First-principles data

With r2SCAN meta-GGA, we obtain for La₂Y₃LuO₉ [P3m1, trigonal] a volume of 14.4 Å³/atom.

With r2SCAN+rVV10, we obtain for Nb₅WCo₄ [P4/mmm, tetragonal] a volume of 14.5 Å³/atom.